Computed values

formula	symmetry	theory	calculated largest Eg near the Fermi energy [eV]	calculated occupied-unoccupied gap [eV]	measured
O1-NiO2	P-3m1	evGW0@r2SCAN	2.416	2.416	-
SrBi2O6	P-31m, No. 162	WC	1.171	1.171	optical gap = 2.0 eV (diffuse reflectance)